amorphous Al2O3 with no surface termination, one impact of a neutral 15 eV Ar atom, incident along the normal, aimed at a point 0.1 Å from the highest Al atom, on a line that passes 0.10 Å from Al 0.5 Å below the top and 1.69 Å from O at the top, slab at 0 K, at the moment of the greatest force on the projectile; r2SCAN molecular dynamics (remark: one trajectory, not a mean; a learned potential made the glass); force acting on the projectile 31.5 eV/Å; projectile distance to the closest aluminum atom 1.59 angstrom; projectile depth d below the host's uppermost atom (d < 0 above it) -0.97 angstrom
Ge4Se3S [P-1], tin incorporated on the selenium sublattice (SnSe), ordered-alloy cell, site 2i, Ge coordination number 3, mean interatomic distance to these Ge atoms 2.57 Å; DD-RSH-CAM (remark: a charge may not be stable; a lower state may be missing); zero-phonon line (ZPL) for hole capture at q = -1 0.82 eV; reorganization energy for hole capture by the q = -1 defect 0.19 eV; mean phonon energy of the q → q + 1 hole-capture transition with q = -1 16 meV; lower-bound estimate of the Huang–Rhys parameter S for hole trapping in charge state -1 11.7; classical barrier for nonradiative hole capture in charge state -1 0.52 eV; PL band maximum ħω_max for radiative capture of a VBM hole in charge state -1 0.63 eV
hydroxylated monoclinic HfO2(-111), with 2.3 terminal OH and 2.3 bridging OH per nm², surface O atom (bonded to 2 Hf, and to C of the adsorbate; 0.7 Å below the adsorbate-free surface's top heavy atom) beside intact adsorbed Co(CO)3(NO), coverage 0.76 per nm²; r2SCAN on r2SCAN+rVV10 geometries (remark: a bond of the surface opens); ground-state QTAIM charge of O -1.29 e; net Bader charge of the core-ionized oxygen atom, core-hole charge included -0.78 e
α-quartz germanium(IV) oxide, aluminum-silicon pair (AlGe–SiGe), charge 0, spin 1/2, about C1 symmetry, nucleus: Ge with 4 O at 1.72 to 1.75 Å, 3.96 Å from the atom with the most spin; PBEsol on HSE06 geometries (remark: HSE06, which gave the structure, may spread the hole too far; the isotropic part lacks core polarization); a_iso(⁷³Ge) 5.63 MHz; ⁷³Ge axial hyperfine parameter b (defined by A∥ = a + 2b) -0.05 MHz
a shorted capacitor of polar (Pca21) Hf0.5Zr0.5O2 (001) between Ti-ended TiN(111) electrodes, 8 cation planes thick, ordered alloy, rock-salt TiN strained to fit the film, abrupt single-domain model, polarization counted from cubic fluorite, with La in place of all the outermost cations and 1/2 O removed for each outermost cation at its top interface, polarized toward the top interface; spin-polarized r2SCAN+rVV10 on geometries relaxed without spin (remark: the same calculation in HSE06 missed its lab check; sensitive to spin); n-type SBH (polarization away from the interface) 0.86 eV; Schottky barrier for electrons Φ_Bn (P toward the contact) 0.98 eV; hole barrier Φ_h at the interface with negative bound polarization charge 3.74 eV; p-type Schottky barrier with polarisation pointing towards the interface 3.63 eV
Ir diffusion in bulk Rh; r2SCAN meta-GGA (remark: this method missed its lab check); migration energy of the Ir–vacancy pair on Rh sites 2.29 eV
intermediate in the aqueous oxidation of the Si-Si bond of SiH2(OH)-SiH3 (a cluster model of silicon) by peracetic acid with HF, 3 further explicit waters, etchant at 1 mol/L, its parts already together, multistep oxidation; at this point: adduct; B3LYP-D4/C-PCM; Si–Si distance to the leaving group 2.364 angstrom
interstitial Mo in amorphous Ge2As3Se5, mean of per-cell minimum-energy sites; r2SCAN+rVV10 on r2SCAN geometries (remark: not checked against measurements; a learned potential made the glass; the guest binds to a flaw of the glass in some cells; charge or spin leaves the guest in some cells; inside a band); ε(3+/4+) − E_v -0.68 eV
MgAl2O4 spinel [Fd-3m], interstitial Ni; r2SCAN meta-GGA (remark: a lower state may be missing); Ni local moment for q = +3 (PAW sphere) 0.88 μB; Ni local moment for q = +2 (PAW sphere) 1.62 μB; Ni local moment for q = +1 (PAW sphere) 0.92 μB
calcium difluoride [Fm-3m], native fluorine interstitial (F_{i}), net magnetization 0 μB (q = +1), 1 μB (q = 0); r2SCAN meta-GGA (remark: the spin is unsure; may be a broken-symmetry spin state; one charge would lose its carrier to a band; such values missed their lab check); reorganization energy in charge state +1, from the optimized geometry of charge state 0 0.67 eV; reorganization energy in charge state 0, from the optimized geometry of charge state +1 2.35 eV
perovskite BaTiO3 with 2 K for Ba and 2 Nb for Ti per 8 formula units, single SQS, zero stress, Cm, pseudocubic a ≤ b ≤ c, monodomain, 0 K, clamped; DFT-LDA (remark: the same calculation in r2SCAN+rVV10 missed its lab check; the cell is polar, so this may be a frozen ferroelectric's response); lowest principal static dielectric constant 47.0; intermediate principal value of the static permittivity tensor 87.5; static dielectric constant κ along the highest-permittivity principal axis 123
gaseous HfF2(NMe2), name: (dimethylamido)difluorohafnium; G0W0@ωB97X-D3(BJ)//ωB97X-D3(BJ) (remark: not checked against measurements); vertical ionization energy from occupied level 13 (counted from the HOMO, degenerate levels as one) 23.4 eV; vertical ionization energy from occupied level 14 (counted from the HOMO, degenerate levels as one) 27.7 eV; vertical ionization energy from occupied level 15 (counted from the HOMO, degenerate levels as one) 34.6 eV; vertical ionization energy from occupied level 16 (counted from the HOMO, degenerate levels as one) 35.3 eV
interstitial C near the interface of Al2O3 on 4H-SiC(0001), 3.1 Å into the amorphous Al2O3 from interface 1, the Si face, (0001), of 4H-SiC against Al2O3, bonded to 1 Al + 2 O at charge +2, bonded to 4 Al at charge -4, Fermi level at the VBM of 4H-SiC, against graphite; r2SCAN meta-GGA (remark: one site in one model; its depth differs with its charge; not checked against measurements); E^f (q = +2) 2.99 eV; E^f (q = +1) 3.56 eV
SiO2/GaN stack with interfaces on the polar GaN faces, Ga dangling bond (backed by three N) with added Cl (charge +2; 0.1 Å into the amorphous SiO2 from the interface at the Ga face (0001) of GaN; nearest its centre are Cl at 1.3 Å, Ga at 1.3 Å and N at 2.1 Å) in a stack; PBEsol on HSE06 geometries (remark: atoms' shifts narrowly missed their lab check; one small model of the interface; the passivant doesn't stay bonded at the defect; the defect has rebonded away from its first site); initial-state Ga 2p BE with the defect minus that without it, for one atom 1.3 Å from the defect center 2.17 eV; initial-state N 1s BE with the defect minus that without it, for one atom 2.1 Å from the defect center 1.46 eV; initial-state O 1s BE with the defect minus that without it, for one atom 2.2 Å from the defect center 4.14 eV; initial-state N 1s BE with the defect minus that without it, for one atom 2.4 Å from the defect center 1.48 eV; initial-state O 1s BE with the defect minus that without it, for one atom 2.5 Å from the defect center 0.86 eV; initial-state Ga 2p BE with the defect minus that without it, for one atom 2.7 Å from the defect center 1.17 eV
[Sc(H2PO4)(H2O)5]²⁺ + H2PO4⁻ = [Sc(H2PO4)2(H2O)4]⁺ + H2O (aqueous), ligand, in any protonation state: phosphate; PBE0-D3(BJ)/SMD//B3LYP-D4 with 12 explicit outer waters (remark: the same calculation in ωB97M-V/SMD missed its lab check; the method's mean absolute error on like measurements is 3.3 log units); log10 K_assoc at T = 25 °C 4.2
clean (111) surface of aluminum, band of the Al-Si stretch of Si bonded to Al and three C (mixed with the motion of the slab's own bonds; one mode per cell) at the reacting site after the step SiMe3(NMe2) → SiMe3* + NMe2*, simulation cell of 1.1 nm²; rev-vdW-DF2 (remark: not checked against measurements; the product may have lower forms); out-of-plane IR intensity per cell 3.8 km/mol